Computed values

| formula | system | theory | remark | result |
|---|---|---|---|---|
| clean silicon (111)-2×2 with adatoms | gain peak (mostly the Si-H stretch of SiH bonded to three Si) in the infrared difference spectrum (after less before, reacting groups only, field normal to the surface, 20 cm-1 line width) of the step AsH3(g) → AsH2* + H* (at an adatom and the nearest rest atom (bare Si and bare Si)), 1.5 nm² surface cell | r2SCAN+rVV10 | not checked against measurements; the product may have lower forms | IR intensity gain per cell, expressed as a single line of equal peak height 7.6 km/mol |
| Al₃O₃N (amorphous) | reaction Al-O + H2 → Al-H + H-O of one molecule with one Al-O bond, at one 1.79 Å bond picked as typical, with the attacked Al bonded to 2 O and 2 N, and the leaving O to 3 Al at angles of 119° and 139° to the bond, before the molecule comes | r2SCAN+rVV10 | a learned potential made the glass | q_Bader(attacked Al) 2.44 e; net Bader charge on the departing O -1.68 e |
| a bilayer of MoSSe (Se-Mo-S from the bottom) on MoSSe (S-Mo-Se from the bottom) in AbA BcB stacking | under a vertical pressure of 4 GPa, sites lettered from the bottom, anions in capitals | r2SCAN+rVV10 | not checked against measurements | electron transfer from the bottom layer to the top layer 2.59 ×10¹² cm⁻² |
| Cl-terminated Si₀.₅Ge₀.₅(100)-(2×1) with one Cl per dimer atom | etch step Cl2(g) → Cl (held as an anion, near the surface but with no covalent bond to it) + Cl (on a further Ge and a further Si), with the surface's Ge-Si parted (the first reaction of Cl2 near the Si-Ge back bond of (*Ge)2(*GeCl)SiCl), near the site: one Ge that starts bonded to Si at 2.38, Ge at 2.44, Ge at 2.44 and Ge at 2.45 Å, 1.22 nm² cell | r2SCAN+rVV10 | its k-points omit Γ, so the gap may be too wide; one random arrangement of the alloy | vacuum-aligned HOMO level of the starting slab -6.31 eV; slab conduction band minimum (CBM) including surface states, relative to vacuum, before reaction -4.82 eV |